Simulation summary

Task: estimate the HSE06+D3(BJ) result for HfSnPtSe6 (space group R3) (under biaxial strain of -2.4% in the (0001) plane) (remark: without LO-TO splitting).
Answer: highest Γ-point phonon frequency 252 1/cm

Q: What does PBEsol give for ordered CuHgScTe0.5S2.5 (space group P1) (remark: without LO-TO splitting)?
A: The highest Γ-point phonon frequency is 357 1/cm.

Task: estimate the r²SCAN result for RbCO3 (space group R-3c) (under biaxial strain of -3.6% in the (11-20) plane) (remark: doubtful: the result may have an error that comes from the set-up or the analysis; without LO-TO splitting).
Answer: highest Γ-point phonon frequency 1446 1/cm

Q: What does SevenNet-l3i5 (machine-learned potential) give for SrIrSn (space group P4/nmm) (remark: without LO-TO splitting)?
A: The highest Γ-point phonon frequency is 172 1/cm.

Task: estimate the PET-MAD-S 1.6 (machine-learned potential) result for Be2Sn2P3Bi (space group C2) (remark: without LO-TO splitting).
Answer: highest Γ-point phonon frequency 550 1/cm

Q: What does r²SCAN give for HgPb3Se3Te (space group R3m) (under 8 GPa) (remark: without LO-TO splitting)?
A: The highest Γ-point phonon frequency is 165 1/cm.

Q: What does r²SCAN+D3(BJ) give for LuYO3 (space group P21/m) (remark: without LO-TO splitting)?
A: The highest Γ-point phonon frequency is 648 1/cm.

Task: estimate the PBEsol result for HfZr2VN4 (space group Pmmm) (remark: without LO-TO splitting).
Answer: highest Γ-point phonon frequency 589 1/cm

Task: estimate the r²SCAN result for TiTaNbIr (space group F-43m) (under biaxial strain of -0.5% in the (001) plane) (remark: without LO-TO splitting).
Answer: highest Γ-point phonon frequency 262 1/cm

Q: What does PBEsol give for La2B2O4SeS (space group Cm) (remark: without LO-TO splitting)?
A: The highest Γ-point phonon frequency is 1456 1/cm.

Task: estimate the PBEsol result for RbGaBr6 (space group P1) (remark: without LO-TO splitting).
Answer: highest Γ-point phonon frequency 277 1/cm

Task: estimate the rigid-ion Morse (force field) result for SrAl2O4 (space group P6_322) (remark: without LO-TO splitting).
Answer: highest Γ-point phonon frequency 930 1/cm

Task: estimate the PET-OMAD-S (machine-learned potential) result for ZnGa3Si4 (space group Imm2) (remark: without LO-TO splitting).
Answer: highest Γ-point phonon frequency 330 1/cm

Task: estimate the PBEsol result for HfNb2Pt (space group P4_2/mmc) (remark: without LO-TO splitting).
Answer: highest Γ-point phonon frequency 277 1/cm

Q: What does PET-MAD-S 1.6 (machine-learned potential) give for HfNb2 (space group Cmmm) (keeping the TaNb2 lattice) (remark: without LO-TO splitting)?
A: The highest Γ-point phonon frequency is 202 1/cm.

Task: estimate the PBEsol result for ordered Ba1.5Sr0.5Ag2Se3 (space group Cm) (remark: without LO-TO splitting).
Answer: highest Γ-point phonon frequency 174 1/cm

Task: estimate the PET-MAD-S 1.6 (machine-learned potential) result for TaNb2Si3C6 (space group P3m1) (remark: without LO-TO splitting).
Answer: highest Γ-point phonon frequency 836 1/cm

Q: What does r²SCAN give for GaAl2BP4 (space group R3m) (keeping the GaAl2BAs4 lattice) (remark: without LO-TO splitting)?
A: The highest Γ-point phonon frequency is 662 1/cm.

Q: What does MACE-MPA-0 (machine-learned potential) give for ordered PbSnS1.5Se0.5 (space group R-3m) (-3% [0001] uniaxial strain) (remark: without LO-TO splitting)?
A: The highest Γ-point phonon frequency is 238 1/cm.

Q: What does r²SCAN give for rock-salt MgSe (space group Fm-3m) (at 6 GPa) (remark: without LO-TO splitting)?
A: The highest Γ-point phonon frequency is 229 1/cm.

Q: What does PBEsol give for ordered Cd0.8Hg0.2S (space group I-4m2) (remark: without LO-TO splitting)?
A: The highest Γ-point phonon frequency is 286 1/cm.

Task: estimate the SevenNet-l3i5 (machine-learned potential) result for PdAuCuZn (space group Pmmm) (remark: without LO-TO splitting).
Answer: highest Γ-point phonon frequency 184 1/cm

Q: What does PBEsol give for Ba2Au3Ga (space group Pmm2) (remark: without LO-TO splitting)?
A: The highest Γ-point phonon frequency is 180 1/cm.

Task: estimate the r²SCAN+D3(BJ) result for ordered Zr2PSe1.5S0.5 (space group Pm) (remark: without LO-TO splitting).
Answer: highest Γ-point phonon frequency 382 1/cm